Simulation summary

## TiN metal gate on 1.8 nm HfO$_2$ over 0.5 nm SiO$_2$ (cap plane: 1 Y, oxygen plane: 3 N, contact plane: 4 W)
DFT-PBE results
work of separation: 6.72 J/m²